DFT results

At the r2SCAN level, the (0001) surface of ZnGa3Ge2As3Te in P-3m1 shows a specific surface energy of 0.1 J m-2.